Simulation summary

InGaZnO4 with an amorphous structure, O atom (bonded to 2 In, 1 Ga and 1 Zn; 3.70 Å from the defect) at an O vacancy (charge 0; the missing O was bonded to 2 In and 1 Zn; nearest metals In at 1.8 Å, In at 1.8 Å, Zn at 2.9 Å, Zn at 3.4 Å and Ga at 3.6 Å)
functional: r2SCAN
remark: not checked against measurements; a learned potential made the glass; with the core hole its sign may differ
initial-state chemical shift of the O 1s binding energy from its mean in the defect-free film: -0.42 eV
initial-state ΔBE(O 1s) vs. the same atom without the defect: -0.06 eV